Computed values

the gas-phase dissociative electron attachment e⁻ + ZrCpCl → ZrCp⁻ + Cl was studied in B2GP-PLYP-D3(BJ)//ωB97X-D3(BJ) (remark: not checked against measurements), where its thermodynamic energy threshold E_thr at 0 K equals 5.07 eV.

the gas-phase dissociative electron attachment e⁻ + InCl(OH) → InCl + OH⁻ was studied in r²SCAN-D4//ωB97X-D3(BJ) (remark: not checked against measurements), where its thermodynamic energy threshold E_thr at 0 K equals 0.13 eV.

Within ωB97M-V//ωB97X-D3(BJ), the gas-phase dissociative ionization e⁻ + AlCl(NEtMe) → AlCl + NEtMe⁺ (rearranged) + 2 e⁻ (remark: not checked against measurements) is found to have a thermodynamic energy threshold E_thr at 0 K of 6.85 eV.

Within r²SCAN-D4//ωB97X-D3(BJ), the polar dissociation of an isolated Hf(OH)3 molecule to Hf(OH)2⁺ and OH⁻ by electron impact (remark: not checked against measurements) is found to have a thermodynamic energy threshold E_thr at 0 K of 10.35 eV.

Within B2GP-PLYP-D3(BJ)//ωB97X-D3(BJ), the electron-induced dipolar dissociation of gaseous SiFI3 into I⁻ and SiFI2⁺ (remark: not checked against measurements) is found to have a thermodynamic energy threshold E_thr at 0 K of 7.57 eV.

the gas-phase dissociative ionization e⁻ + Hf(NMe2)3(OH) → Hf(NMe2)2(OH)⁺ + NMe2 + 2 e⁻ was studied in B2GP-PLYP-D3(BJ)//ωB97X-D3(BJ) (remark: not checked against measurements), where its thermodynamic energy threshold E_thr at 0 K equals 9.68 eV.

Within ωB97M-V//ωB97X-D3(BJ), the gas-phase dissociative ionization e⁻ + PCl2(NHMe) → PCl2⁺ + NHMe + 2 e⁻ (remark: not checked against measurements) is found to have a thermodynamic energy threshold E_thr at 0 K of 11.85 eV.

Within CCSD(T)//ωB97X-D3(BJ), the gas-phase electron-impact dissociative ionization e + SeF2 → SeF⁺ + F + 2e (remark: not checked against measurements) is found to have a thermodynamic energy threshold E_thr at 0 K of 13.34 eV.